Computed values

At the HISS level, vanadium (V, which isn't a vacancy) on Ga's site in beta-Ga2O3 in C2/m (on the Ga site with 6 O neighbours at a mean 2.00 Å, net spin 0 μB at charge +2 and 1 μB at charge +1, in a metastable form at charge +2) (remark: the host also self-traps holes; such values missed their lab check) shows a vertical photoionization energy (hole release from charge +2) of 2.56 eV. At the r²SCAN+rVV10 level, wurtzite GaN co-doped with Mg (8.33% of cation sites) and Ti (8.33% of cation sites) ((0001) film at 0% biaxial strain, one quasi-random Ga40Mg4Ti4N48 cell, uniform polarization reversal through the layered hexagonal structure) shows a volume per cation site (at the transition state) of 21.80 Å³, a c/a ratio (at the transition state) of 1.530 and a calculated band gap (at the transition state) of 1.97 eV. At the DFT (r2SCAN) level, cubic BN (F-43m) with Zn on 3.12% of the B sites (2.7×10²¹ cm⁻³) (periodic array of neutral dopants, at the undoped r2SCAN lattice, no spin-orbit coupling) (remark: not checked against measurements; its carriers are neither clearly free nor bound; the valence band edge is ill-defined) shows a calculated mean energy of the majority-spin impurity band in the gap (above the valence band edge) of 0.11 eV, a calculated bottom of the majority-spin impurity band in the gap (above the valence band edge) of -0.04 eV, a calculated top of the majority-spin impurity band in the gap (above the valence band edge) of 0.31 eV, a filling of the majority-spin impurity band in the gap of 97 %, a share on Zn of the majority-spin impurity band in the gap of 15 % and a share on Zn's neighbors of the majority-spin impurity band in the gap of 33 %. According to RPBE, a 4-atom Nb cluster on Al(111) (lowest form found, unreacted with the surface) (remark: the same calculation in r2SCAN+rVV10 missed its lab check; rests on an intact structure that is metastable against reacting with the surface) has a binding energy per atom against isolated adatoms (positive if bound) of 1.40 eV, an energy to detach one atom as an isolated adatom of 1.44 eV, an energy per atom relative to the bulk metal of 1.39 eV and a binding energy per atom against free atoms (positive if bound) of 5.00 eV. At the r²SCAN+rVV10 level, ZrCp(NMe2)3 adsorbed on bare GaAs(110) (coverage 0.74 per nm², intact) shows a deformation energy of the surface of 0.44 eV, a deformation energy of the adsorbate of 1.10 eV, an interaction energy of the deformed adsorbate and surface of -3.08 eV and a nonlocal dispersion term of the adsorption energy of -0.79 eV. At the DFT (r2SCAN) level, a fluorine interstitial defect (F_i) in Ta2AlC in P6_3/mmc (under 1 bar of F2, if no compound forms) (remark: not checked against measurements; beyond the dilute limit, so only a formal value) shows a log10 of the solubility in F atoms per host atom (100 °C) of 27.4, a log10 of the solubility in F atoms per host atom (400 °C) of 13.2 and a log10 of the solubility in F atoms per host atom (800 °C) of 6.7. At the optB88-vdW//rev-vdW-DF2 level, CHCC/HfN(100) with mixed Hf/N termination (remark: the same calculation in rev-vdW-DF2 missed its lab check) shows a formation energy (against CH4(g) and H2(g)) of 4.33 eV. According to r²SCAN+rVV10, SiH2(NHtBu)2 adsorbed on hydroxylated wurtzite ZnO(0001), with 5.6 bridging OH per nm² (coverage 0.69 per nm², intact) (remark: the slab has an unscreened polarization field; a bond of the surface opens) has a net Bader charge on the adsorbate of 0.29 e and a vacuum level shift on adsorption of 0.84 eV. At the DFT (r2SCAN) level, the Se vacancy at the Zn-core 30° Shockley partial in ZnSe (zinc selenide) in F-43m (Burgers vector 1/6⟨112⟩, line along ⟨110⟩, glide plane (111), core structure: glide set, unreconstructed, one defect per 16.0 Å of line) (remark: this method missed its lab check in Si) shows a binding energy to the dislocation (positive if they attract, Fermi level at mid-gap, charge 0 at the core and +2 in the bulk) of 0.64 eV, a binding energy to the dislocation (positive if they attract, charge +2) of -0.43 eV and a binding energy to the dislocation (positive if they attract, charge 0) of 0.85 eV. At the HSE06 on r²SCAN geometries level, an O atom (bonded to 4 Zn; 3.51 Å from the defect) at an O vacancy holding one H (charge +1; as H on metal; the missing O was bonded to 1 In and 3 Zn; nearest metals In at 2.0 Å, Zn at 2.1 Å, Zn at 2.3 Å, Zn at 3.1 Å and Zn at 3.2 Å) in amorphous In-Zn oxide (In:Zn = 1:5) (remark: such values missed their lab check; a learned potential made the glass) shows a quadrupole coupling C_Q of ¹⁷O of -3.06 MHz. According to LC-ωPBE-D3(BJ)/SMD//B3LYP-D4, the aqueous scission of the aluminum–nitrogen bond in Al(NH2)2(NH3)-NHAl(NH2)2(NH3) (a molecular model for AlN) by HF in the presence of H3O⁺ (3 further explicit waters, etchant at 1 mol/L, its parts already together, a path on which the metal first binds the new group) (remark: this method missed its lab check; the change with temperature is unreliable; the metal has fewer neighbors than in many solids, so may react far more easily than its film; the metal may hold too few waters; ωB97M-V's barriers on metals are below measured ones; forms with a further bridge, which can be much lower, were left out) has a log10 of the Eyring rate per bond in s⁻¹ (80 °C, 1 mol/L of preassociated etchant) of 1.2. According to RPBE, a Si dangling bond (backed by two Si and one Ge, a model of the Pb1 centre) near the interface of SiO2 on Si0.5Ge0.5(001) strained to the silicon lattice (1.0 Å into the Si0.5Ge0.5 from interface 1, total charge 0, reaction: Si• + H2O → Si-OH + H) (remark: one path at one site in one model; the released atom ends up bonded, not free; an end point may not be fully relaxed; not checked against measurements) has a forward barrier of 1.87 eV. At the r²SCAN+rVV10 level, the band of the bend of CH bonded to two O (mixed with the antisymmetric O-C stretch of CH bonded to two O; the higher in wavenumber of 2 such; one mode per cell) at the reacting site after the step O-Ru(C5H5)* + HCOOH → O-Ru(O2CH)* + CpH (earlier: RuCp2 binds at O-H and loses Cp as CpH) on α-cristobalite SiO2(101) with 4.9 single silanols per nm² (1.6 nm² cell) (remark: the product may have lower forms) shows a share of the named motion in the band of 68 %. According to harmonic transition-state theory on r²SCAN+rVV10//rev-vdW-DF2, the reaction Mo((CH3)3CN)2(N(CH3)2)2* → Mo(CH3C(CH2)(CH3)N)((CH3)3CN)(N(CH3)2)2* + H* on Mo/Si-terminated tetragonal MoSi2(110) (remark: the same calculation in rev-vdW-DF2 missed its lab check on barriers) has a log10 of the forward rate constant in s⁻¹ (200 °C) of 3.7, a log10 of the forward rate constant in s⁻¹ (300 °C) of 5.2, a log10 of the forward rate constant in s⁻¹ (400 °C) of 6.3, a log10 of the backward rate constant in s⁻¹ (300 °C, per site at unit coverages) of 3.4 and a log10 of the reaction probability per collision from the gas (300 °C) of 0.0. At the HISS level, a Ga dangling bond (backed by three N) with added SH near the interface of Al2O3 on Al0.25Ga0.75N(0001) (0.8 Å into the Al0.25Ga0.75N from interface 1, the Ga face, (0001), of Al0.25Ga0.75N against Al2O3) (remark: one site in one model; the site was built around H, so may be tight; a lower structure may be missing; the passivant also bonds to other atoms; a nearby site is lower; a lower state of another sort isn't counted; its depth differs with its charge; not checked against measurements) shows a binding energy (positive if bound) relative to a free SH radical (Fermi level at the VBM of Al0.25Ga0.75N) of 1.26 eV. According to optB88-vdW//rev-vdW-DF2, SiH4 adsorbed on Ru(10-15) precovered with 5.9 Si per nm² (1.35 nm² cell) (remark: the same calculation in rev-vdW-DF2 missed its lab check on clean surfaces; it may split as it lands) has an adsorption energy (negative if bound) of -1.74 eV.